When MgCdCu2 (space group Fm-3m) is calculated with MACE-MPA-0 (machine-learned potential), the lowest optical-branch frequency at the BZ center (negative for an imaginary mode) is 107.5 cm^-1.
When ordered GeTe0.5SSe0.5 (space group Cm) is calculated with HSE06+D3(BJ), the conduction-band effective mass is 0.46 m_0.
When ordered ZnSe0.5Te0.5 (space group P3m1) (at 2 gigapascals) is calculated with PET-MAD-S 1.6+D3(BJ) (machine-learned potential) (remark: without LO-TO splitting), the ω_max(Γ) is 249 cm^-1.
When CuBi2CrO6 (space group C2/m) is calculated with PBEsol+SOC, the total magnetic moment per atom is 0.2 μ_B/atom.
We ran MS1 on NbAuB (space group P-62m) and found that its density of states N(E) averaged over approximately EF ± 0.2 eV is 0.693 states/eV per atom.
We ran HSE06 on RuPSe (space group P2_1/c) (constrained to the RuAsSe lattice) and found that its calculated bandgap is 0.8 eV.
When CaAuSb (space group P6_3mc) (+2.4% [1-100] uniaxial strain, lateral dimensions fixed) is calculated with HSE06, the calculated bandgap is 0.0 eV.
When Hf4VS6Se4 (space group P3m1) (constrained to the Hf4ZrS6Se4 lattice) is calculated with r2SCAN+D3(BJ)-ATM, the density of states N(E) averaged over approximately EF ± 0.4 eV is 0.185 states/eV per atom, the spin polarization P close to the Fermi level is 71.22 % and the largest local spin magnetic moment μ_spin is 1.459 μ_B.
We ran optB86b-vdW on BeCN2 (space group I-4m2) (biaxial ε∥ = +1.5%, (001) plane) and found that its strain energy is 2.229 meV atom⁻¹ and its direction-averaged in-plane stress σip (positive for tension) is 2.670 GPa.
We ran PBEsol on SrSb2SnO6 (space group R3) and found that its static relative permittivity is 9.
When NaTaOCl4 (space group C2) is calculated with rVV10, the a is 12.39 Å, the lattice parameter b is 3.881 Å, the cell parameter along the c axis is 6.870 Å, the mass per unit volume is 3.805 g cm⁻³, the nearest-neighbor distance averaged over all atoms is 2.352 Å and the conventional-cell β is 107.1 deg.
When ordered Sc0.5Al0.5N (space group C2/m) is calculated with HSE06, the calculated bandgap is 2.7 eV.
We ran HSE06 on ordered Mo0.75W0.25N (space group P-6m2) (+1.6% axial strain in the [11-20] direction) and found that its volume is 10 Å^3/atom.
We ran LDA on POFCl2 (space group P2_1/c) and found that its calculated Eg (direct) is 5.079 eV.
When Ba2OTe (space group P4/nmm) (sheared by +3% between the [001] and [100] axes) is calculated with CAM-B3LYP, the calculated Eg (direct) is 5.391 eV. In the lab, unstrained Ba2OTe (P4/nmm) shows an optical gap of 3.0 eV (approximate value).
When ScGaAu2O6 (space group P2/m) is calculated with PBEsol (remark: doubtful), the conduction-band effective mass is 0.46 m_0.